[r2SCAN] MgCd(AsO4)F (space group C2/c, No. 15): E(VB) − E(VB−1) = 0.00 eV
[r2SCAN] V12MoSn3 (space group Pmmm, No. 47): largest sphere-integrated spin magnetisation = 0.91 μB
[r2SCAN] Fe6GaGe (space group P-6m2, No. 187): calculated band-gap energy = 0.00 eV
[r2SCAN] TlInCr2O8 (space group C2/m, No. 12): electron effective mass along a = 2.1 m_0, electron effective mass along b = 2.5 m_0, electron effective mass perpendicular to the ab plane = 6.8 m_0